First-principles data

Q: What does BEEF-vdW on rescaled rev-vdW-DF2 geometries give for Pt in place of one Ni atom 1.6 Å below the Ni/Si-terminated NiSi(010) surface (axes b < a < c) (remark: the same calculation in rev-vdW-DF2 missed its lab check on pure metals)?
A: The reaction energy for substituting Pt for Ni, consuming solid Pt and forming ferromagnetic solid Ni is -0.17 eV and the seg. energy (ref. like site at depth 5.0 Å, negative favors this site) is -0.04 eV.

Q: What does RPBE on rescaled rev-vdW-DF2 geometries give for Mo in place of one Si atom in the top plane of the Mo/Si-terminated tetragonal MoSi2(110) surface (remark: the same calculation in rev-vdW-DF2 missed its lab check on pure metals)?
A: The substitution energy E_sub (Mo on the Si site, elemental solid reference states) is 0.59 eV and the seg. energy (ref. like site at depth 4.5 Å, negative favors this site) is -2.40 eV.

Task: estimate the rev-vdW-DF2 result for Sn in place of one Si atom 5.4 Å below the Si-terminated C49-TiSi2(021) surface (axes a < c < b) (remark: this method missed its lab check on pure metals; the real surface would probably be partly covered by its own adatoms).
Answer: ΔE_sub for host + α-Sn(s) → Sn-substituted host + Si(s) 1.49 eV